According to B3LYP-D4/C-PCM with no outer waters, aqueous [Ce(C5H7NO4)(H2O)5]⁺ (square antiprismatic, doublet, ligand bound by 1 amine N and 2 carboxyl O; ligand, in any protonation state: L-glutamate) has a shortest bond length from Ce to the ligand's carboxyl O of 2.413 Å, a longest bond length from Ce to the ligand's carboxyl O of 2.424 Å, a bond length from Ce to the ligand's amine N of 2.668 Å, a shortest bond length from Ce to water of 2.593 Å and a longest bond length from Ce to water of 2.629 Å.